Computed values

LAK on r²SCAN geometries gives an O atom (bonded to 2 Ga and 2 Zn; 3.08 Å from the defect) at an O vacancy holding two H (charge +2; as one H on metal and a hydroxyl; the missing O was bonded to 3 Zn; nearest metals Zn at 1.8 Å, Zn at 2.2 Å, Zn at 2.5 Å, Zn at 3.2 Å and In at 3.7 Å) in InGaZnO4 quenched into the amorphous state at 270 K ps⁻¹ (remark: such values missed their lab check; a learned potential made the glass) a ¹⁷O QCC (C_Q) of -2.87 MHz.

r²SCAN gives an O atom (bonded to 2 Ga and 1 Zn; 3.37 Å from the defect) at interstitial H (charge -1; as H on metal; nearest metals Zn at 1.7 Å, Zn at 1.7 Å, Ga at 2.8 Å, Ga at 3.0 Å and Ga at 3.4 Å) in amorphous multicomponent oxide with In, Ga and Zn cations in a mole ratio of 1:3:2 (remark: such values missed their lab check; a learned potential made the glass; usually not the lowest form at this charge) a ¹⁷O QCC (C_Q) of 6.21 MHz and an EFG tensor asymmetry of 0.31.

r²SCAN predicts that an O atom (bonded to 2 In and 2 Zn; 3.15 Å from the defect) at an O vacancy (charge 0; the missing O was bonded to 2 In and 2 Zn; nearest metals In at 1.7 Å, Zn at 2.2 Å, In at 2.4 Å, Zn at 2.6 Å and Zn at 3.3 Å) in In-Zn-O in the amorphous phase (In:Zn at. ratio 2:1) (remark: such values missed their lab check; a learned potential made the glass) has a ¹⁷O QCC (C_Q) of -1.99 MHz and an EFG tensor asymmetry of 0.71.

LAK on r²SCAN geometries gives an O atom (bonded to 2 Ga and 2 Zn; 3.05 Å from the defect) at an O vacancy holding one H (charge +1; as H on metal; the missing O was bonded to 1 In and 2 Zn; nearest metals Zn at 1.8 Å, In at 2.0 Å, Zn at 2.8 Å, Zn at 2.9 Å and Zn at 3.0 Å) in amorphous multicomponent oxide with In, Ga and Zn cations in a mole ratio of 1:1:2 (remark: such values missed their lab check; a learned potential made the glass) a ¹⁷O QCC (C_Q) of 2.77 MHz.

LAK on r²SCAN geometries gives an O atom (bonded to 2 In and 1 Ga at 1.87 to 2.12 Å) (the lower in coupling of 2 such) in amorphous In-Ga oxide (In:Ga = 3:1) (defect-free, quenched sample 1) (remark: such values missed their lab check; a learned potential made the glass) a ¹⁷O QCC (C_Q) of 3.51 MHz.

r²SCAN gives an O atom (bonded to 3 Ga; 3.38 Å from the defect) at an O vacancy holding one H (charge +1; as H on metal; the missing O was bonded to 1 In and 3 Ga; nearest metals Ga at 2.1 Å, Ga at 2.1 Å, In at 2.2 Å, Ga at 2.4 Å and Ga at 3.2 Å) in In-Ga-O in the amorphous phase (In:Ga at. ratio 1:2) (remark: such values missed their lab check; a learned potential made the glass) a ¹⁷O QCC (C_Q) of 3.87 MHz and an EFG tensor asymmetry of 0.34.

r²SCAN gives an O atom (bonded to 1 In and 3 Zn; 2.98 Å from the defect) at an O vacancy (charge 0; the missing O was bonded to 1 In, 1 Ga and 2 Zn; nearest metals Zn at 1.5 Å, Ga at 1.7 Å, In at 1.9 Å, Zn at 2.6 Å and Zn at 3.6 Å) in amorphous multicomponent oxide with In, Ga and Zn cations in a mole ratio of 2:1:2 (remark: such values missed their lab check; a learned potential made the glass) a ¹⁷O QCC (C_Q) of 1.46 MHz and an EFG tensor asymmetry of 0.51.

r²SCAN with semicore states gives an O atom (bonded to 2 In and 1 Ga at 1.91 to 2.12 Å) in amorphous In-Ga-Zn oxide (In:Ga:Zn = 4:1:1) (defect-free, quenched sample 4) (remark: such values missed their lab check; a learned potential made the glass) a ¹⁷O QCC (C_Q) of 3.28 MHz.

LAK on r²SCAN geometries gives an O atom (bonded to 2 In and 2 Zn; 2.88 Å from the defect) at interstitial H (charge +1; as a hydroxyl; nearest metals Zn at 2.3 Å, Zn at 2.4 Å, Zn at 2.4 Å, In at 2.5 Å and Zn at 2.6 Å) in amorphous multicomponent oxide with In, Ga and Zn cations in a mole ratio of 1:1:4 (remark: such values missed their lab check; a learned potential made the glass; includes a lasting rearrangement of the glass) a ¹⁷O QCC (C_Q) of 2.67 MHz.

r²SCAN gives an O atom (of a hydroxyl; neighbours Zn at 2.09 Å (which has 4 O), Zn at 2.10 Å (4 O), In at 2.21 Å (5 O); H at 0.983 Å; 0.98 Å from the defect) at an O vacancy holding two H (charge +2; as one H on metal and a hydroxyl; the missing O was bonded to 3 In and 1 Ga; nearest metals Ga at 1.8 Å, In at 2.3 Å, In at 2.3 Å, In at 2.3 Å and In at 3.5 Å) in amorphous multicomponent oxide with In, Ga and Zn cations in a mole ratio of 5:1:3 (remark: such values missed their lab check; a learned potential made the glass) a ¹⁷O QCC (C_Q) of -5.21 MHz and an EFG tensor asymmetry of 0.73.

HSE06 on r²SCAN geometries predicts that an O atom (bonded to 4 Zn; 3.35 Å from the defect) at an O vacancy holding one H (charge +1; as H on metal; the missing O was bonded to 4 Zn; nearest metals Zn at 1.8 Å, Zn at 2.0 Å, Zn at 2.5 Å, Zn at 3.0 Å and Ga at 3.0 Å) in Ga-Zn-O in the amorphous phase (Ga:Zn at. ratio 1:2) (remark: such values missed their lab check; a learned potential made the glass; the sign means little, as η is near 1) has a ¹⁷O QCC (C_Q) of 1.98 MHz.

LAK on r²SCAN geometries gives an O atom (bonded to 2 In and 2 Zn; 3.32 Å from the defect) at interstitial H (charge -1; as a hydroxyl; nearest metals In at 2.5 Å, In at 2.6 Å, Zn at 2.6 Å, Zn at 2.7 Å and In at 2.9 Å) in amorphous multicomponent oxide with In, Ga and Zn cations in a mole ratio of 5:1:6 (remark: such values missed their lab check; a learned potential made the glass; it may ionize in a larger cell; metals trap two of the electrons, and in HSE06 such forms are almost never as stable as charge +1; includes a lasting rearrangement of the glass; the sign means little, as η is near 1) a ¹⁷O QCC (C_Q) of 2.50 MHz.

HSE06 on r²SCAN geometries gives an O atom (bonded to 4 In at 2.10 to 2.21 Å) in amorphous In2O3 (quenched sample no. 1, free of defects) (remark: such values missed their lab check; a learned potential made the glass) a ¹⁷O QCC (C_Q) of 2.19 MHz.

HSE06 on r²SCAN geometries gives an O atom (bonded to 1 In and 2 Ga; 3.29 Å from the defect) at an O vacancy holding one H (charge +1; as H on metal; the missing O was bonded to 2 In and 1 Zn; nearest metals In at 2.0 Å, Zn at 2.1 Å, In at 2.1 Å, Ga at 3.5 Å and In at 3.5 Å) in amorphous multicomponent oxide with In, Ga and Zn cations in a mole ratio of 4:2:3 (remark: such values missed their lab check; a learned potential made the glass) a ¹⁷O QCC (C_Q) of 3.99 MHz.

r²SCAN predicts that an O atom (bonded to 3 In and 1 Zn; to 2 In and 1 Zn without the defect; 3.61 Å from the defect) at interstitial H (charge -1; as a hydroxyl; nearest metals Ga at 2.4 Å, In at 2.7 Å, In at 2.7 Å, In at 2.8 Å and In at 2.8 Å) in amorphous multicomponent oxide with In, Ga and Zn cations in a mole ratio of 2:1:1 (remark: such values missed their lab check; a learned potential made the glass; metals trap two of the electrons, and in HSE06 such forms are almost never as stable as charge +1) has a ¹⁷O QCC (C_Q) of 3.74 MHz and an EFG tensor asymmetry of 0.34.

HSE06 on r²SCAN geometries gives an O atom (bonded to 3 In; to 3 In and 1 Zn without the defect; 2.41 Å from the defect) at an O vacancy holding one H (charge -1; as H on metal; the missing O was bonded to 1 In, 2 Ga and 1 Zn; nearest metals Ga at 1.3 Å, In at 1.7 Å, Zn at 2.7 Å, Ga at 3.1 Å and Zn at 3.3 Å) in amorphous multicomponent oxide with In, Ga and Zn cations in a mole ratio of 2:1:3 (remark: such values missed their lab check; a learned potential made the glass; metals trap two of the electrons, and in HSE06 such forms are almost never as stable as charge +1; the sign means little, as η is near 1) a ¹⁷O QCC (C_Q) of 4.19 MHz.